According to r2SCAN+U, monoclinic Li<sub>2</sub>O<sub>3</sub>V (C2/c) has a formation enthalpy of -2.48 eV/atom.